amorphous In-Ga-Zn-O (In:Ga:Zn = 1:3:2), In atom (neighbours O at 2.09, 2.10, 2.12, 2.20 and 2.33 Å; nearest metal Zn at 2.90 Å; 4.74 Å from the defect) at an O vacancy (charge +1; the missing O was bonded to 2 Ga and 1 Zn; nearest metals Ga at 1.6 Å, Zn at 1.9 Å, Ga at 2.5 Å, Ga at 3.0 Å and In at 3.5 Å) | r2SCAN (remark: not checked against measurements; a learned potential made the glass; it may ionize in a larger cell; this method's Ga and In couplings were 30 to 70% too small in two measured radicals; the isotropic part lacks core polarization; this form is never the stable one in HSE06) | isotropic hyperfine interaction with the indium-115 nucleus 377 MHz | principal ¹¹⁵In hyperfine coupling constant of least magnitude 372 MHz | A_mid(¹¹⁵In) (hyperfine principal value of intermediate magnitude) 373 MHz | ¹¹⁵In hyperfine interaction along the principal axis of strongest coupling 386 MHz
amorphous In-Ga-Zn-O (In:Ga:Zn = 3:2:1), In atom (neighbours O at 2.05, 2.06, 2.07 and 2.08 Å; nearest metal Zn at 3.11 Å; 4.8 Å from the defect) at an O vacancy (charge +1; the missing O was bonded to 1 In and 2 Ga; nearest metals Ga at 1.8 Å, Ga at 2.1 Å, In at 2.6 Å, Ga at 3.3 Å and Zn at 3.6 Å) | LAK on r²SCAN geometries (remark: not checked against measurements; a learned potential made the glass; it may ionize in a larger cell; the isotropic part lacks core polarization; this form is never the stable one in HSE06) | isotropic hyperfine interaction with the indium-115 nucleus 104 MHz | principal ¹¹⁵In hyperfine coupling constant of least magnitude 102 MHz | A_mid(¹¹⁵In) (hyperfine principal value of intermediate magnitude) 102 MHz | ¹¹⁵In hyperfine interaction along the principal axis of strongest coupling 107 MHz
InGaZnO4 in the amorphous state, In atom (neighbours O at 2.08, 2.09, 2.17, 2.22, 2.25 and 2.29 Å; nearest metal Zn at 3.13 Å; 5.13 Å from the defect) at interstitial H (charge 0; as H on metal; nearest metals Zn at 1.7 Å, Zn at 1.7 Å, Ga at 3.1 Å, Ga at 3.2 Å and Zn at 3.4 Å) | r2SCAN (remark: a learned potential made the glass; the structure isn't a minimum in HSE06; this method's Ga and In couplings were 30 to 70% too small in two measured radicals; the isotropic part lacks core polarization; this form is never the stable one in HSE06) | isotropic hyperfine interaction with the indium-115 nucleus -27.4 MHz | principal ¹¹⁵In hyperfine coupling constant of least magnitude -26.5 MHz | A_mid(¹¹⁵In) (hyperfine principal value of intermediate magnitude) -27.6 MHz | ¹¹⁵In hyperfine interaction along the principal axis of strongest coupling -28.2 MHz
amorphous In-Ga-Zn-O (In:Ga:Zn = 2:1:1), In atom (neighbours O at 2.08, 2.13, 2.16, 2.19 and 2.19 Å; nearest metal Zn at 3.12 Å; 4.81 Å from the defect) at an O vacancy (charge +1; the missing O was bonded to 1 In and 2 Ga; nearest metals Ga at 1.8 Å, In at 2.0 Å, Ga at 2.2 Å, Zn at 3.4 Å and In at 3.6 Å) | HSE06 on r²SCAN geometries (remark: not checked against measurements; a learned potential made the glass; this method's Ga and In couplings were 30 to 70% too small in two measured radicals; the isotropic part lacks core polarization; this form is never the stable one in HSE06) | isotropic hyperfine interaction with the indium-115 nucleus 102 MHz | principal ¹¹⁵In hyperfine coupling constant of least magnitude 99.0 MHz | A_mid(¹¹⁵In) (hyperfine principal value of intermediate magnitude) 100 MHz | ¹¹⁵In hyperfine interaction along the principal axis of strongest coupling 107 MHz
amorphous In-Ga-Zn-O (In:Ga:Zn = 2:1:3), In atom (neighbours O at 2.05, 2.08 and 2.20 Å; nearest metal Zn at 3.00 Å; 1.89 Å from the defect) with the most spin in its sphere at an O vacancy (charge +1; the missing O was bonded to 2 In and 2 Zn; nearest metals In at 1.9 Å, Zn at 2.1 Å, In at 2.4 Å, Zn at 2.5 Å and Zn at 3.5 Å) | r2SCAN (remark: not checked against measurements; a learned potential made the glass; this method's Ga and In couplings were 30 to 70% too small in two measured radicals; the isotropic part lacks core polarization; this form is never the stable one in HSE06) | isotropic hyperfine interaction with the indium-115 nucleus 3035 MHz | principal ¹¹⁵In hyperfine coupling constant of least magnitude 2945 MHz | A_mid(¹¹⁵In) (hyperfine principal value of intermediate magnitude) 2948 MHz | ¹¹⁵In hyperfine interaction along the principal axis of strongest coupling 3214 MHz
amorphous In-Ga-Zn-O (In:Ga:Zn = 1:4:1), In atom (neighbours O at 2.06, 2.07, 2.13, 2.18 and 2.21 Å; nearest metal Ga at 3.08 Å; 4.65 Å from the defect) at an O vacancy (charge +1; the missing O was bonded to 1 In and 3 Ga; nearest metals Ga at 1.8 Å, Ga at 2.1 Å, Ga at 2.5 Å, In at 2.5 Å and Ga at 3.2 Å) | HSE06 on r²SCAN geometries (remark: not checked against measurements; a learned potential made the glass; this method's Ga and In couplings were 30 to 70% too small in two measured radicals; the isotropic part lacks core polarization; this form is never the stable one in HSE06) | isotropic hyperfine interaction with the indium-115 nucleus 91.0 MHz | principal ¹¹⁵In hyperfine coupling constant of least magnitude 89.0 MHz | A_mid(¹¹⁵In) (hyperfine principal value of intermediate magnitude) 90.0 MHz | ¹¹⁵In hyperfine interaction along the principal axis of strongest coupling 93.0 MHz
amorphous In-Ga-Zn oxide (In:Ga:Zn = 1:2:1), In atom (neighbours O at 2.14, 2.14, 2.17, 2.18 and 2.23 Å; nearest metal Zn at 2.88 Å; 4.31 Å from the defect) at an O vacancy holding one H (charge 0; as H on metal; the missing O was bonded to 2 In, 1 Ga and 1 Zn; nearest metals In at 1.7 Å, Zn at 1.9 Å, Ga at 2.5 Å, In at 2.7 Å and Zn at 3.9 Å) | r2SCAN (remark: not checked against measurements; a learned potential made the glass; this method's Ga and In couplings were 30 to 70% too small in two measured radicals; the isotropic part lacks core polarization; this form is never the stable one in HSE06) | isotropic hyperfine interaction with the indium-115 nucleus 98.5 MHz | principal ¹¹⁵In hyperfine coupling constant of least magnitude 98.1 MHz | A_mid(¹¹⁵In) (hyperfine principal value of intermediate magnitude) 98.4 MHz | ¹¹⁵In hyperfine interaction along the principal axis of strongest coupling 99.0 MHz
amorphous In-Ga-Zn-O (In:Ga:Zn = 4:1:1), In atom (neighbours O at 2.09, 2.09, 2.11, 2.14 and 2.17 Å; nearest metal In at 3.14 Å; 2.36 Å from the defect) at an O vacancy (charge +1; the missing O was bonded to 3 In and 2 Zn; nearest metals In at 2.4 Å, Zn at 2.4 Å, In at 2.5 Å, Zn at 2.5 Å and In at 2.6 Å) | r2SCAN (remark: not checked against measurements; a learned potential made the glass; it may ionize in a larger cell; this method's Ga and In couplings were 30 to 70% too small in two measured radicals; the isotropic part lacks core polarization; this form is never the stable one in HSE06) | isotropic hyperfine interaction with the indium-115 nucleus 89.4 MHz | principal ¹¹⁵In hyperfine coupling constant of least magnitude 86.1 MHz | A_mid(¹¹⁵In) (hyperfine principal value of intermediate magnitude) 86.4 MHz | ¹¹⁵In hyperfine interaction along the principal axis of strongest coupling 95.8 MHz
amorphous oxide of In and Ga in the atomic ratio 2:1, In atom (neighbours O at 2.07, 2.11, 2.23, 2.26 and 2.30 Å; nearest metal Ga at 3.14 Å; 4.44 Å from the defect) at an O vacancy (charge +1; the missing O was bonded to 1 In and 2 Ga; nearest metals Ga at 2.0 Å, In at 2.1 Å, Ga at 2.6 Å, Ga at 2.9 Å and In at 3.6 Å) | LAK on r²SCAN geometries (remark: not checked against measurements; a learned potential made the glass; the structure isn't a minimum in HSE06; it may ionize in a larger cell; the isotropic part lacks core polarization; this form is never the stable one in HSE06) | isotropic hyperfine interaction with the indium-115 nucleus 425 MHz | principal ¹¹⁵In hyperfine coupling constant of least magnitude 420 MHz | A_mid(¹¹⁵In) (hyperfine principal value of intermediate magnitude) 420 MHz | ¹¹⁵In hyperfine interaction along the principal axis of strongest coupling 435 MHz
amorphous oxide of In and Zn in the atomic ratio 1:1, In atom (neighbours O at 2.06, 2.09, 2.11, 2.11 and 2.29 Å; nearest metal Zn at 3.10 Å; 2.42 Å from the defect) at an O vacancy (charge +1; the missing O was bonded to 3 In; nearest metals In at 2.2 Å, In at 2.2 Å, In at 2.4 Å, Zn at 3.2 Å and Zn at 3.4 Å) | LAK on r²SCAN geometries (remark: not checked against measurements; a learned potential made the glass; it may ionize in a larger cell; the isotropic part lacks core polarization; this form is never the stable one in HSE06) | isotropic hyperfine interaction with the indium-115 nucleus 104 MHz | principal ¹¹⁵In hyperfine coupling constant of least magnitude 98.0 MHz | A_mid(¹¹⁵In) (hyperfine principal value of intermediate magnitude) 98.0 MHz | ¹¹⁵In hyperfine interaction along the principal axis of strongest coupling 115 MHz
amorphous oxide of In and Ga in the atomic ratio 1:1, In atom (neighbours O at 2.05, 2.15, 2.17, 2.21 and 2.21 Å; nearest metal Ga at 2.96 Å; 4.2 Å from the defect) at an O vacancy (charge +1; the missing O was bonded to 2 In and 1 Ga; nearest metals In at 2.0 Å, In at 3.0 Å, Ga at 3.1 Å, Ga at 3.2 Å and Ga at 3.3 Å) | HSE06 on r²SCAN geometries (remark: not checked against measurements; a learned potential made the glass; this method's Ga and In couplings were 30 to 70% too small in two measured radicals; the isotropic part lacks core polarization; this form is never the stable one in HSE06) | isotropic hyperfine interaction with the indium-115 nucleus 53.9 MHz | principal ¹¹⁵In hyperfine coupling constant of least magnitude 52.5 MHz | A_mid(¹¹⁵In) (hyperfine principal value of intermediate magnitude) 52.6 MHz | ¹¹⁵In hyperfine interaction along the principal axis of strongest coupling 56.6 MHz
amorphous In-Ga-Zn-O (In:Ga:Zn = 4:2:3), In atom (neighbours O at 2.10, 2.20, 2.21, 2.27, 2.31 and 2.54 Å; nearest metal Ga at 3.05 Å; 4.62 Å from the defect) at an O vacancy (charge +1; the missing O was bonded to 2 In and 2 Zn; nearest metals In at 2.0 Å, Zn at 2.2 Å, Zn at 2.6 Å, In at 3.2 Å and In at 3.5 Å) | LAK on r²SCAN geometries (remark: not checked against measurements; a learned potential made the glass; it may ionize in a larger cell; the isotropic part lacks core polarization; this form is never the stable one in HSE06) | isotropic hyperfine interaction with the indium-115 nucleus 254 MHz | principal ¹¹⁵In hyperfine coupling constant of least magnitude 253 MHz | A_mid(¹¹⁵In) (hyperfine principal value of intermediate magnitude) 253 MHz | ¹¹⁵In hyperfine interaction along the principal axis of strongest coupling 255 MHz